silicon (Si), O_i-Zn_Si, charge -1, spin 1/2, about Cs symmetry, nucleus: Si with 4 Si at 2.35 to 2.36 Å, 7.27 Å from the atom with the most spin | PBEsol on HSE06 geometries | integrated spin magnetization in the atom's Voronoi volume 0.033 electrons